Calculated properties

(010)-oriented NbScSi4 surface [Amm2, #38], thickness t = 3.6 Å / PBE / computed E_gap 0.0 eV